compound; symmetry; method; result
Cs2SrPu2O7; I4/mmm; r2SCAN; "conduction-band density-of-states effective mass 6.9 mₑ; conduction band effective density of states N_c at 300 K 4.6e+20 per cm³; ΔE to next CB (same spin) 0.16 eV; effective mass of holes 6.1 mₑ; hole density-of-states effective mass 12 mₑ; N_V (300 K) 1e+21 per cm³"
HgP2; P63/mmc; r2SCAN+rVV10; "conduction-band density-of-states effective mass 0.96 mₑ; conduction band effective density of states N_c at 300 K 2.4e+19 per cm³; spacing of the two lowest CBs 0.03 eV; effective mass of holes 0.22 mₑ; hole density-of-states effective mass 0.35 mₑ; N_V (300 K) 5.2e+18 per cm³"
AgVWO6; P-31c; r2SCAN; "conduction-band density-of-states effective mass 5.1 mₑ; conduction band effective density of states N_c at 300 K 2.9e+20 per cm³; spacing of the two lowest CBs 0.00 eV; effective mass of holes 0.93 mₑ; hole density-of-states effective mass 2.2 mₑ; N_V (300 K) 8.4e+19 per cm³"
Rb3NaV2Cl9; C2/m; r2SCAN+U+rVV10; "conduction-band density-of-states effective mass 9.0 mₑ; conduction band effective density of states N_c at 300 K 6.8e+20 per cm³; ΔE to next CB (same spin) 2.00 eV; effective mass of holes 10 mₑ; hole density-of-states effective mass 7.8 mₑ; N_V (300 K) 5.5e+20 per cm³"
Tl3Tm2SbS6; C2/m; r2SCAN+rVV10; "conduction-band density-of-states effective mass 0.39 mₑ; conduction band effective density of states N_c at 300 K 6.2e+18 per cm³; spacing of the two lowest CBs 1.08 eV; effective mass of holes 0.51 mₑ; hole density-of-states effective mass 0.52 mₑ; N_V (300 K) 9.4e+18 per cm³"
AcI3; P63/m; r2SCAN+rVV10; "conduction-band density-of-states effective mass 0.67 mₑ; conduction band effective density of states N_c at 300 K 1.4e+19 per cm³; spacing of the two lowest CBs 0.50 eV; effective mass of holes 1.7 mₑ; hole density-of-states effective mass 3.5 mₑ; N_V (300 K) 1.6e+20 per cm³"
Cs2CeCu2Se4; C2/m; r2SCAN+rVV10; "conduction-band density-of-states effective mass 22 mₑ; conduction band effective density of states N_c at 300 K 2.6e+21 per cm³; spacing of the two lowest CBs 0.00 eV; effective mass of holes 1.4 mₑ; hole density-of-states effective mass 4.3 mₑ; N_V (300 K) 2.3e+20 per cm³"
C14H20O3; P-1; r2SCAN+rVV10; "conduction-band density-of-states effective mass 16 mₑ; conduction band effective density of states N_c at 300 K 1.6e+21 per cm³; spacing of the two lowest CBs 0.00 eV; effective mass of holes 8.4 mₑ; hole density-of-states effective mass 5.9 mₑ; N_V (300 K) 3.6e+20 per cm³"
PtS6Cl2; P-1; r2SCAN+rVV10; "conduction-band density-of-states effective mass 3.7 mₑ; conduction band effective density of states N_c at 300 K 1.8e+20 per cm³; spacing of the two lowest CBs 0.32 eV; effective mass of holes 1.3 mₑ; hole density-of-states effective mass 1.3 mₑ; N_V (300 K) 3.9e+19 per cm³"
Fe2AlO4; I-4m2; r2SCAN+U; "conduction-band density-of-states effective mass 6.0 mₑ; conduction band effective density of states N_c at 300 K 3.7e+20 per cm³; ΔE to next CB (same spin) 0.12 eV; effective mass of holes 2.5 mₑ; hole density-of-states effective mass 6.8 mₑ; N_V (300 K) 4.5e+20 per cm³"
C12H12N2O6; P-1; r2SCAN+rVV10; "conduction-band density-of-states effective mass 7.6 mₑ; conduction band effective density of states N_c at 300 K 5.2e+20 per cm³; spacing of the two lowest CBs 0.39 eV; effective mass of holes 4.1 mₑ; hole density-of-states effective mass 4.4 mₑ; N_V (300 K) 2.3e+20 per cm³"
SrAc2H4S2; I4/mmm; r2SCAN; "conduction-band density-of-states effective mass 1.6 mₑ; conduction band effective density of states N_c at 300 K 5.2e+19 per cm³; spacing of the two lowest CBs 2.13 eV; effective mass of holes 0.54 mₑ; hole density-of-states effective mass 0.76 mₑ; N_V (300 K) 1.7e+19 per cm³"
HoCrO3; Pnma; r2SCAN+U; "conduction-band density-of-states effective mass 3.9 mₑ; conduction band effective density of states N_c at 300 K 1.9e+20 per cm³; ΔE to next CB (same spin) 0.00 eV; effective mass of holes 3.8 mₑ; hole density-of-states effective mass 8.0 mₑ; N_V (300 K) 5.7e+20 per cm³"
AgAuF7; Pnma; r2SCAN; "conduction-band density-of-states effective mass 8.9 mₑ; conduction band effective density of states N_c at 300 K 6.7e+20 per cm³; ΔE to next CB (same spin) 0.00 eV; effective mass of holes 2.8 mₑ; hole density-of-states effective mass 5.7 mₑ; N_V (300 K) 3.4e+20 per cm³"
K2TlNiF6; R-3; r2SCAN+U; "conduction-band density-of-states effective mass 1.3 mₑ; conduction band effective density of states N_c at 300 K 3.5e+19 per cm³; ΔE to next CB (same spin) 0.00 eV; effective mass of holes 2.7 mₑ; hole density-of-states effective mass 3.8 mₑ; N_V (300 K) 1.9e+20 per cm³"
Rb2Cu2PdBr6; C2/m; r2SCAN+rVV10; "conduction-band density-of-states effective mass 4.7 mₑ; conduction band effective density of states N_c at 300 K 2.5e+20 per cm³; spacing of the two lowest CBs 2.92 eV; effective mass of holes 3.9 mₑ; hole density-of-states effective mass 4.8 mₑ; N_V (300 K) 2.6e+20 per cm³"
Sr6N3H2Br; P-3m1; r2SCAN; "conduction-band density-of-states effective mass 1.9 mₑ; conduction band effective density of states N_c at 300 K 6.7e+19 per cm³; spacing of the two lowest CBs 0.06 eV; effective mass of holes 18 mₑ; hole density-of-states effective mass 27 mₑ; N_V (300 K) 3.5e+21 per cm³"
Mn2Ti3W(PO4)6; R3; r2SCAN+U; "conduction-band density-of-states effective mass 11 mₑ; conduction band effective density of states N_c at 300 K 9.5e+20 per cm³; ΔE to next CB (same spin) 0.07 eV; exchange splitting between the conduction band minima of the two spin channels 0.07 eV; hole density-of-states effective mass 12 mₑ; N_V (300 K) 1e+21 per cm³"
C15H11BrO2S; P-1; r2SCAN+rVV10; "conduction-band density-of-states effective mass 4.8 mₑ; conduction band effective density of states N_c at 300 K 2.6e+20 per cm³; spacing of the two lowest CBs 0.14 eV; effective mass of holes 5.7 mₑ; hole density-of-states effective mass 7.4 mₑ; N_V (300 K) 5.1e+20 per cm³"
C14H11N3S; C2; r2SCAN+rVV10; "conduction-band density-of-states effective mass 4.0 mₑ; conduction band effective density of states N_c at 300 K 2e+20 per cm³; spacing of the two lowest CBs 0.02 eV; effective mass of holes 38 mₑ; hole density-of-states effective mass 13 mₑ; N_V (300 K) 1.2e+21 per cm³"
Pb2CeF8; C2/m; r2SCAN+rVV10; "conduction-band density-of-states effective mass 24 mₑ; conduction band effective density of states N_c at 300 K 2.9e+21 per cm³; spacing of the two lowest CBs 0.08 eV; effective mass of holes 3.3 mₑ; hole density-of-states effective mass 4.7 mₑ; N_V (300 K) 2.5e+20 per cm³"
CsBa2US5; Immm; r2SCAN+rVV10; "conduction-band density-of-states effective mass 5.4 mₑ; conduction band effective density of states N_c at 300 K 3.2e+20 per cm³; ΔE to next CB (same spin) 0.01 eV; hole density-of-states effective mass 21 mₑ; N_V (300 K) 2.5e+21 per cm³; separation of the two highest valence bands in the VBM spin channel 0.20 eV"
MnIn2Zr2S6; C2/m; r2SCAN; "conduction-band density-of-states effective mass 2.8 mₑ; conduction band effective density of states N_c at 300 K 1.2e+20 per cm³; ΔE to next CB (same spin) 0.11 eV; effective mass of holes 0.41 mₑ; hole density-of-states effective mass 0.66 mₑ; N_V (300 K) 1.3e+19 per cm³"
manganese gallium oxide; C2/m; r2SCAN+U; "conduction-band density-of-states effective mass 0.30 mₑ; conduction band effective density of states N_c at 300 K 4.2e+18 per cm³; ΔE to next CB (same spin) 2.60 eV; effective mass of holes 2.6 mₑ; hole density-of-states effective mass 9.5 mₑ; N_V (300 K) 7.4e+20 per cm³"